DFT results

Task: estimate the DD-r²SCAN + one-dimensional multiphonon theory with HSE06 coupling result for a platinum-for-silicon substitution (Pt$_{\mathrm{Si}}$) in beta-Si$_{3}$N$_{4}$ [P6$_{3}$/m, no. 176] (net spin 0 μB at charge 0 and 1 μB at charge -1) (remark: a lower electronic state was found; other routes probably dominate; depends on where the coupling is taken; such values missed their lab check badly, and real capture can be far faster).
Answer: hole capture cross section by direct multiphonon emission at 300 K for the defect in charge state -1 9.5e-20 cm²

Q: What does r²SCAN + one-dimensional multiphonon theory with HSE06 coupling give for the complex formed by an interstitial hydrogen atom and an interstitial fluorine atom (H$_{\mathrm{i}}$–F$_{\mathrm{i}}$) in m-HfO$_{2}$ (net spin 0 μB at charge 0 and 1 μB at charge -1) (remark: one charge is never the lowest (negative U); one charge would lose its carrier to a band; from an extrapolated curve; such values missed their lab check badly, and real capture can be far faster)?
A: The electron-capture cross section of the 0 charge state at 300 K, direct multiphonon process is 1.2e-17 cm².

Task: estimate the HISS + one-dimensional multiphonon theory with HSE06 coupling result for the complex formed by an interstitial hydrogen atom and a gallium-for-silicon substitution (H$_{\mathrm{i}}$–Ga$_{\mathrm{Si}}$) in α-quartz SiO$_{2}$ (net spin 1 μB at charge -1 and 0 μB at charge -2, in a metastable form at charge -1) (remark: one charge is never the lowest (negative U); the pair isn't bound at some charges; one vibration describes it poorly; the repulsion is overstated; depends on where the coupling is taken; such values missed their lab check badly, and real capture can be far faster).
Answer: electron-capture cross section of the -1 charge state at 300 K, direct multiphonon process 8.9e-18 cm²

Task: estimate the HSE06 + one-dimensional multiphonon theory result for a sulfur-for-silicon substitution (S$_{\mathrm{Si}}$) in 4H-SiC [P6$_{3}$mc, no. 186] (on the quasi-cubic site of Si, net spin 0 μB at charge 0 and 1 μB at charge -1, in a metastable form at charge 0) (remark: from an extrapolated curve; such values missed their lab check badly, and real capture can be far faster).
Answer: electron-capture cross section of the 0 charge state at 300 K, direct multiphonon process 9.7e-15 cm², electron-capture cross section of the 0 charge state at 150 K, direct multiphonon process 1.4e-14 cm², electron-capture cross section of the 0 charge state at 450 K, direct multiphonon process 7.6e-15 cm², electron capture coefficient C$_{n}$ at 300 K by direct multiphonon capture, initial charge state 0 1.9e-07 cm³/s and apparent activation energy for thermally activated electron capture, from σ$_{n}$(T) near 300 K, capture at charge 0 -0.02 eV

Task: estimate the HISS + one-dimensional multiphonon theory with HSE06 coupling result for S on O's site in monoclinic ZrO2 [P21/c] (on the O site with 3 Zr neighbours at a mean 2.09 Å, net spin 1 μB at charge +3 and 0 μB at charge +2, in a metastable form at charge +2) (remark: it has rearranged away from the named sites; one charge is never the lowest (negative U); the host also self-traps holes; the repulsion is overstated; such values missed their lab check badly, and real capture can be far faster).
Answer: hole capture cross section by direct multiphonon emission at 300 K for the defect in charge state +2 8.8e-20 cm²

Q: What does HSE06 + one-dimensional multiphonon theory give for scandium at a substitutional site (Sc$_{\mathrm{Si}}$) in Si (net spin 1 μB at charge 0 and 0 μB at charge -1) (remark: from an extrapolated curve; near or past the s-wave limit, so it only shows fast capture; such values missed their lab check badly, and real capture can be far faster)?
A: The hole capture cross section by direct multiphonon emission at 300 K for the defect in charge state -1 is 1.2e-13 cm², the hole capture cross section by direct multiphonon emission at 150 K for the defect in charge state -1 is 1.8e-13 cm², the hole capture cross section by direct multiphonon emission at 450 K for the defect in charge state -1 is 8.2e-14 cm², the direct multiphonon hole capture coefficient at 300 K for the defect in charge state -1 is 1.8e-06 cm³/s and the E$_{a}$(σ$_{p}$) near 300 K, q = -1 before capture is -0.02 eV.

Task: estimate the r²SCAN + one-dimensional multiphonon theory with HSE06 coupling result for iridium at a substitutional site (Ir$_{\mathrm{Ge}}$) in Ge (net spin 0 μB at charge +1 and 1 μB at charge 0) (remark: other routes probably dominate; such values missed their lab check badly, and real capture can be far faster).
Answer: hole capture cross section by direct multiphonon emission at 300 K for the defect in charge state 0 2.5e-16 cm²

Q: What does HISS + one-dimensional multiphonon theory with HSE06 coupling give for an interstitial hydrogen atom (H$_{\mathrm{i}}$) in GaN (net spin 1 μB at charge 0 and 0 μB at charge -1) (remark: one charge is never the lowest (negative U); such values missed their lab check badly, and real capture can be far faster)?
A: The electron-capture cross section of the 0 charge state at 300 K, direct multiphonon process is 2.5e-14 cm².

Q: What does HISS + one-dimensional multiphonon theory with HSE06 coupling give for a phosphorus-for-oxygen substitution (P$_{\mathrm{O}}$) in MgO (net spin 2 μB at charge +1 and 1 μB at charge 0) (remark: the carrier changes its orbital on the way; from an extrapolated curve; such values missed their lab check badly, and real capture can be far faster)?
A: The hole capture cross section by direct multiphonon emission at 300 K for the defect in charge state 0 is 2.1e-20 cm².

Task: estimate the HISS + one-dimensional multiphonon theory with HSE06 coupling result for a sulfur-for-oxygen substitution (S$_{\mathrm{O}}$) in InGaZnO$_{4}$ [P2/m, no. 10] (with its cations ordered, on the O site with 1 Ga + 3 In neighbours at a mean 2.15 Å, net spin 1 μB at charge +5 and 0 μB at charge +4, in a metastable form at charge +4) (remark: it has rearranged away from the named sites; one charge is never the lowest (negative U); an unsure charge correction; from an extrapolated curve; other routes probably dominate; such values missed their lab check badly, and real capture can be far faster).
Answer: electron-capture cross section of the +5 charge state at 300 K, direct multiphonon process 9.1e-17 cm²

Task: estimate the HISS + one-dimensional multiphonon theory with HSE06 coupling result for an aluminum-for-indium substitution (Al$_{\mathrm{In}}$) in bixbyite In$_{2}$O$_{3}$ [Ia$\bar{3}$, no. 206] (on the In site with 6 O neighbours at a mean 2.19 Å, net spin 1 μB at charge +1 and 0 μB at charge 0, in a metastable form at charge 0) (remark: the carrier changes its orbital on the way; the host also self-traps holes; from an extrapolated curve; such values missed their lab check badly, and real capture can be far faster).
Answer: hole capture cross section by direct multiphonon emission at 300 K for the defect in charge state 0 3.9e-15 cm²

Task: estimate the HSE06 + one-dimensional multiphonon theory result for Se on O's site in α-Al2O3 [R-3c] (net spin 1 μB at charge +3 and 0 μB at charge +2, in a metastable form at charge +3) (remark: one charge is never the lowest (negative U); the repulsion is overstated; such values missed their lab check badly, and real capture can be far faster).
Answer: hole capture cross section by direct multiphonon emission at 300 K for the defect in charge state +2 8.8e-20 cm², hole capture cross section by direct multiphonon emission at 150 K for the defect in charge state +2 2.5e-21 cm², hole capture cross section by direct multiphonon emission at 450 K for the defect in charge state +2 4.3e-19 cm², direct multiphonon hole capture coefficient at 300 K for the defect in charge state +2 7e-13 cm³/s and E$_{a}$(σ$_{p}$) near 300 K, q = +2 before capture 0.11 eV